DFT results

We ran HSE06 on Ru(Zn) in wurtzite zinc oxide (charge 0, spin 2, about Cs symmetry, nucleus: Ru with 4 O at 2.08 to 2.21 Å, part of the defect and with the most spin) (remark: transition-metal guests' couplings missed their lab check; the orbital term is left out, and may be large) and found that its one third of the trace of the ¹⁰¹Ru hyperfine tensor is 76.9 MHz and its axial HFC constant b for Ru-101 (A_parallel = a + 2b) is -9.50 MHz.